Simulation summary

Within HSE06, a sheet of TiBr2 (on the lattice of ZrBr2) is found to have a calculated smallest direct gap of 0.838 eV.
Within PBE+D3(BJ), ZnSe (zinc monoselenide) is found to have a bulk modulus of 64 GPa. When ZnSe (F-43m) is measured, the bulk modulus is 62.4 GPa (zincblende).
MgCdHgSe<sub>3</sub> in #156 was studied in PBEsol (remark: doubtful: the gap is so narrow that the bands may be inverted), where its hole mass (harmonic mean over directions) equals 0.080 m_e.
Within LDA, FeCo2NiB4 in Pm (+2% biaxial strain in the (010) plane, other dimensions held) (remark: doubtful) is found to have a density of states within about 0.2 eV of the Fermi level of 0.286 states/eV per atom.
PtNi<sub>2</sub>PdGe<sub>2</sub>Si<sub>2</sub> in #6 (cell parameters taken from PtCoNi<sub>2</sub>Ge<sub>2</sub>Si<sub>2</sub>) was studied in PBEsol, where its mean distance to the nearest neighbour equals 2.312 Å and its mean distance from the Pd site to its 10 nearest neighbours equals 2.609 Å.
Within PET-OMAD-S (machine-learned potential), Lu<sub>2</sub>In<sub>3</sub>Zn<sub>3</sub> in #25 is found to have a lowest optical phonon at the zone centre (negative if imaginary) of 51.13 cm⁻¹.
Within PBEsol, Ga2ScAlO6 in R-3 is found to have a formation energy of -2.59 eV/atom.
Al<sub>4</sub>AsSb<sub>3</sub> in #160 ((0001) biaxial strain, ε = +1%) was studied in PET-OMat-S+D3(BJ) (machine-learned potential), where its volume equals 27.9 Å³/atom.